Simulation summary

r²SCAN+rVV10 gives Br9 Ge2 K3 Sn1 (P-3m1) a distance to the next valence band of 2.62 eV.
r2SCAN meta-GGA predicts that Sr3RhIn3Sn2 (P-62m) has a unscreened plasma energy of free electrons of 3.22 eV, a least unscreened plasma energy over polarisations of 2.61 eV, a lowest plasmon of 11.59 eV, a plasmonic quality −ε1/ε2 at 633 nm of 0.11, a sunlight absorbed by an opaque piece of 47 % and a daylight through a 10 nm film of 26 %.